First-principles data

Formula & Symmetry & Theory & Static index of refraction (electronic only) & Electronic dielectric constant & Refractive index at 589 nm & Long-wavelength Δn & Birefringence value (Δn) at λ = 589 nm & Absorption threshold for vertical transitions at α = 1 μm⁻¹ [eV] \\
\hline
copper scandium tin sulfide CuScSnS$_{4}$ & Imma, No. 74 & r²SCAN shifted to the HSE06 gap & 3.00 & 9.03 & 3.52 & 0.228 & 0.271 & 0.87 \\